Simulation summary

Ta$_{2}$NiGe [P2$_{1}$/m], (010) facet, 7.2 Å film / r2SCAN+rVV10 / surface energy 2.95 J/m²
InGa$_{2}$AsSb$_{2}$ [Imm2], (010) facet, 12.9 Å film / DFT-PBEsol / surface energy 0.52 J/m²